Simulation summary

Within r²SCAN, Mo_i in ferroelectric LiTaO3 in R3c (remark: the guest may have taken a host atom's site) is found to have a Bader charge on Mo for defect charge state q = +6 of 2.90 e, a Bader charge on Mo for defect charge state q = +5 of 2.63 e, a Bader charge on Mo for defect charge state q = +4 of 2.31 e, a Bader charge on Mo for defect charge state q = +3 of 1.95 e and a Bader charge on Mo for defect charge state q = +2 of 1.71 e.
Within PBE0-D3(BJ)//ωB97X-D3(BJ), the reaction SF2Cl(g) → SF2(g) + Cl(g) (remark: not checked against measurements) is found to have a bond strength (BDE, 0 K) of 1.35 eV.
gaseous Nb(NtBu)(OH)2 (name: (tert-butylimido)dihydroxoniobium) was studied in ωB97X-D3(BJ), where its distance between the niobium and nitrogen atoms equals 1.747 Å, its central atom–ligand distance d(Nb–O) equals 1.918 Å, its N-Nb-O bond angle equals 116 degrees and its angle between two Nb–O bonds equals 125 degrees.
gaseous SiF3CH2CH3 was studied in ωB97X-D3(BJ), where its dipole moment equals 2.55 D.
gaseous Co(C2H5)I(CO)3 was studied in ωB97M-V//ωB97X-D3(BJ), where its 2S+1 (ground state) equals 2.
the bond scission of adsorbed CH3C(O)2CHC(CH2)O that gives CH3C(O)2CHC(CH)O* and H* on ruthenium (10-11) was studied in harmonic transition-state theory on r2SCAN+rVV10//rev-vdW-DF2 (remark: the same calculation in rev-vdW-DF2 missed its lab check on barriers), where its log₁₀ of the forward rate constant k_f (s⁻¹) at 200 °C equals 5.6, its log₁₀ of the forward rate constant k_f (s⁻¹) at 300 °C equals 7.0, its log₁₀ of the forward rate constant k_f (s⁻¹) at 400 °C equals 7.9 and its log10 of the backward rate constant in site⁻¹ s⁻¹ at 300 °C and unit coverages equals 5.8.
A vanadium atom occupying a Hf lattice site in monoclinic HfO2 (charge state +1, free-carrier scattering neglected, directionally averaged) was studied in PBEsol (partly with r2SCAN force constants) + T-matrix and Boltzmann transport (remark: the same calculation in r2SCAN missed its lab check on dopants that give free carriers; the defect's scattering is probably a little low; the host's anharmonic force constants fit less well than usual), where its k_L (300 K, defect conc. 1e17 cm⁻³) equals 13.1 W/m-K, its lattice thermal conductivity at 300 K for a defect concentration of 1 × 10¹⁸ cm⁻³ equals 13.1 W/m-K, its lattice thermal conductivity at 300 K for a defect concentration of 1 × 10¹⁹ cm⁻³ equals 12.9 W/m-K, its 300 K lattice thermal conductivity at a defect density of 1E20 cm-3 equals 11.3 W/m-K and its lattice thermal conductivity at 300 K for a defect concentration of 1 × 10²¹ cm⁻³ equals 6.55 W/m-K.
Within detailed balance with unit sticking on RPBE//rev-vdW-DF2, MoOF on the (111) surface of molybdenum (remark: the same calculation in rev-vdW-DF2 missed its lab check on binding energies) is found to have a common logarithm of the desorption rate coefficient k_des in s⁻¹ at 200 °C of -36.7, a common logarithm of the desorption rate coefficient k_des in s⁻¹ at 300 °C of -27.1 and a common logarithm of the desorption rate coefficient k_des in s⁻¹ at 400 °C of -20.3.
Within HSE06 + Boltzmann transport with a constant relaxation time, Ca2Pd2Ga in C2/c (r2SCAN structure, axes b < c < a) (remark: the same calculation in r2SCAN missed its lab check on Hall coefficients for a constant mean free path; the mean Hall coefficient's sign depends on the scattering that is assumed; so anisotropic that a polycrystal's value can lie far from the mean) is found to have an ordinary Hall coefficient R_0 in the weak-field limit at 295 K, averaged over directions (negative for electron-like carriers) of -2.11 ×10⁻¹⁰ m³/C.
Within LDA, B-substituted wurtzite GaN (4.17% cation-site substitution) ((0001) film, ε_xx = ε_yy = 0%, single SQS cell (Ga46B2N48)) (remark: not checked against measurements) is found to have a piezoelectrically stiffened longitudinal sound velocity along the c axis of 8.26 km/s.
an extra Rh atom in OSG (SiCOH) with a methyl group on every Si (defect charge -1, energetically preferred site of each cell, arithmetic mean over cells) was studied in r²SCAN (remark: the glass is a bond-switching model), where its Bader charge on the Rh atom equals -0.60 e and its total spin moment of the cell equals 0 μ_B.
Within r2SCAN+rVV10, one Ar atom in silicon (amorphous, hydrogenated, 10 at.% H, cell formula H12Si108) (bottleneck in one amorphous cell, ringed by 11 Si atoms, centred 0.77 Å from the closest atom of the unperturbed matrix, shortest contact d(Ar–H) = 2.27 Å) (remark: not checked against measurements; a learned potential made the glass) is found to have a gas permeation barrier, taken as the maximum insertion energy along the easiest path through the glass with respect to the free gas of 3.01 eV, a diffusion energy barrier ΔE_diff (top of the easiest pathway through the glass, with the lowest-energy site as zero) of 2.44 eV and a ZPE correction to the permeation barrier of 0.03 eV.
Within r2SCAN+rVV10, Y,Sc-codoped polar orthorhombic (Pca2_1) HfO2 with Y on 3.12% and Sc on 3.12% of the cation sites and compensating vacancies on 1.56% of the O sites (zero external stress, random alloy modelled by one Hf30YScO63 SQS) is found to have a ⟨Z*⟩ of Y of 3.98 e, a ⟨Z*⟩ of Hf of 5.17 e, a ⟨Z*⟩ of Sc of 3.80 e and a ⟨Z*⟩ of O of -2.59 e.
cyclo[CH(SiH3)CHCHCHCH] adsorbed on Sc/Si-terminated ScSi(010) (axes c < a < b) was studied in optB88-vdW//rev-vdW-DF2 (remark: the same calculation in rev-vdW-DF2 missed its lab check on binding energies; the program warned about an electronic state), where its adsorption free energy in the harmonic approximation at 200 °C and 10 Pa equals -0.91 eV, its adsorption free energy in the harmonic approximation at 300 °C and 10 Pa equals -0.62 eV and its adsorption free energy in the harmonic approximation at 400 °C and 10 Pa equals -0.33 eV.
Within HISS, interstitial O in amorphous InGaZnO4 of low density (5.53 g/cm³) (at a site where it rests at charge 0 as a peroxide ion, with O bonded to Ga at 1.87 Å, Zn at 1.95 Å, and O bonded to Zn at 1.96 Å, Zn at 2.19 Å, Fermi level at the conduction band minimum, against ½O2) (remark: a learned potential made the glass; not checked against measurements, and a related check on crystals missed; a single hole may be bound too weakly; one site in one model) is found to have a formation energy in charge state -1 of -0.54 eV.
The band of the Si-O stretch of OH bonded to Si (mixed with the motion of the slab's own bonds; the higher in wavenumber of 2 such; one mode per cell) at the reacting site after the step O-H* + Mo(NtBu)2(NMe2)2 → O-Mo(NtBu)2(NMe2)* + HNMe2 on low-cristobalite SiO2(101) (single-silanol coverage: 4.9 nm⁻²) (supercell cross-section 1.6 nm²) was studied in rev-vdW-DF2 (remark: the product may have lower forms), where its average bond length for the stretching mode equals 1.631 Å.
A freestanding [001]-oriented nanowire, 0.57 nm in diameter, of NiSi in Pnma (modeled as a periodic Ni6Si6 cell of 12 atoms) was studied in r²SCAN (remark: partly reconstructed from the ideal cut; magnetic here, unlike the bulk, perhaps spuriously; functionals differ widely on its moments; its moments gain little, and may vanish with more k-points), where its density of states at the Fermi level equals 0.567 states/(eV atom).
Within PBE0-D4//rev-vdW-DF2, the sublimation Ga3(CH4N)3H6(s) → Ga3(CH4N)3H6(g) (CH4N has SMILES C[NH-]) (molecular crystal, space group Pna21, 4 formula units per primitive cell) (remark: the same calculation in rev-vdW-DF2 missed its lab check on differences between like compounds) is found to have a magnitude of the static lattice energy (vibrations neglected) of 114.0 kJ mol⁻¹, a molar enthalpy of sublimation at T = 298 K, taken as the electronic sublimation energy minus 2RT of 109.0 kJ mol⁻¹ and a DFT-D4 dispersion term in the electronic sublimation energy of 93.8 kJ mol⁻¹.
Within rev-vdW-DF2//r2SCAN+rVV10, the reaction Ru(EtCp)(dmpd) → C14H19Ru* + H* (by C-H scission, with the H going to the surface's N; Ru(EtCp)(dmpd) = (2,4-dimethylpentadienyl)(ethylcyclopentadienyl)ruthenium) on TiN(100) (clean surface) (simulation cell cross-section 1.16 nm²) (remark: r2SCAN+rVV10 missed its lab check on barriers) is found to have an activation barrier relative to the adsorbed state of 1.11 eV and a transition-state energy relative to the separated reactants of 0.15 eV.
As_N in GaN was studied in DD-RSH-CAM (remark: a charge may not be stable), where its trap level E_t − E_v (3+/+) equals 0.26 eV and its trap depth E_c − E_t (3+/+) equals 3.37 eV.
Within HSE06 (partly with r2SCAN force constants) + T-matrix and Boltzmann transport, Ag_In in InP (charge state -2, free-carrier scattering neglected, defect concentration 1 × 10²⁰ cm⁻³) (remark: the same calculation in r2SCAN missed its lab check on dopants that give free carriers; the defect's scattering is probably a little low; the change in the bonds probably reaches beyond the atoms calculated) is found to have a drop in κ_lat at T = 300 K of 53 % and a 300 K thermal resistivity rise due to defects of 16 m K/kW.
Within PW6B95-D3(BJ)//ωB97X-D3(BJ), the product complex of the gas-phase protolysis RhCp(CO)2 + HI → RhI(CO)2 + CpH (singlet) (remark: not checked against measurements) is found to have an enthalpy change from the free reactants at 298 K of -42.8 kJ mol⁻¹.
Within r2SCAN+rVV10, Gd,Sc-codoped polar orthorhombic (Pca2_1) Hf0.5Zr0.5O2 with Gd on 3.12% and Sc on 3.12% of the cation sites and compensating vacancies on 1.56% of the O sites (zero stress, one Hf15Zr15GdScO63 SQS supercell, coherent switching, oxygen moving across the cation planes, Pbcm pathway) (remark: this method missed its lab check; real films switch at far lower fields) is found to have an intrinsic coercive field for forward switching, from the steepest slope of the energy path of 16.1 MV/cm and an ideal coercive field from the steepest point of the switching energy profile, backward of 16.8 MV/cm.
Within transition-state theory on optB88-vdW//r2SCAN+rVV10, bis(tert-butylimido)bis(dimethylamido)molybdenum adsorbed on a full inhibitor layer of 3-hexyne (bound by hexyne → C6H9* + ½ H2; 3.4 per nm²), less one molecule per cell, on pristine W(110) (1.48 nm² periodic slab, gas held at 10 Pa) (remark: not checked against measurements; with estimated vibrations) is found to have a log10 of the fractional coverage of physisorbed or chemisorbed intact molecules in equilibrium with the gas at 250 °C, not counting reactions of -5.6.
Within ωB97M-V//ωB97X-D3(BJ), gaseous FeCl(CO)4⁻ (anion of: tetracarbonylchloroiron) is found to have a lowest-energy spin multiplicity of 1.
The reaction Zr(C2H5)2* + F* + C2H6(g) → Zr(C2H5)3* + HF(g) at a top Zr atom (originally bonded to 6 F) on (100) crystal plane of beta-phase ZrF4, as a surface (1.54 nm^2 surface supercell) was studied in r2SCAN+rVV10 (remark: not checked against measurements), where its ΔE of ligand uptake equals 3.70 eV.
a (110) slab in vacuum with 10 cation layers cleaved from bulk rock-salt MgO (space group Fm-3m) (pristine surface) was studied in one-shot HSE06 on r2SCAN+rVV10 orbitals and geometries (remark: not checked against measurements; the k-mesh can miss a band edge), where its ionisation energy (mean of both faces) equals 5.70 eV, its electron affinity χ (two-surface average) equals 2.11 eV and its calculated band gap (counting any surface states) equals 3.6 eV.
gaseous SnCl3(NMe2) (name: trichloro(dimethylamido)tin) was studied in ωB97X-D3(BJ), where its stockholder (Hirshfeld) charge on Sn equals 0.58 e, its algebraically smallest Hirshfeld charge of an individual chlorine atom equals -0.18 e, its maximum Hirshfeld atomic charge q_max(Cl) equals -0.16 e and its net charge on the dimethylamino ligand from Hirshfeld population analysis equals -0.07 e.
Within r2SCAN-D4//ωB97X-D3(BJ), the gas-phase dissociation Se(OMe) → Se + OCH3 (remark: not checked against measurements) is found to have a bond strength (BDE, 0 K) of 2.33 eV.
Within rev-vdW-DF2, the CNH* → CN* + H* step on ruthenium/silicon-terminated CsCl-type RuSi(110) (remark: this method missed its lab check) is found to have a reaction barrier measured from the adsorbed reactant of 1.24 eV.
Within transition-state theory on ωB97M(2)//PBE0-D3(BJ), the gas-phase reaction AlHMe2 + H2O → AlHMe(OH) + CH4 (remark: not checked against measurements; the reactants first form a complex; the barrier from the reactants' complex may be much higher) is found to have a log10(k_obs/s⁻¹) under pseudo-first-order conditions, 100 Pa co-reactant, 200 °C of 2.9, a log10(k_obs/s⁻¹) under pseudo-first-order conditions, 100 Pa co-reactant, 300 °C of 2.9 and a log10(k_obs/s⁻¹) under pseudo-first-order conditions, 100 Pa co-reactant, 400 °C of 2.8.
an isolated pair of neutral Al and Fe atoms (lowest electronic state found, head-on collision, by centre-of-mass energy) was studied in scalar-relativistic CCSD(T) (remark: not checked against measurements; less sure, as one determinant describes the pair poorly), where its minimum internuclear distance at a collision energy of 1 eV equals 1.829 Å, its minimum internuclear distance at a collision energy of 3 eV equals 1.659 Å and its minimum internuclear distance at a collision energy of 30 eV equals 1.140 Å.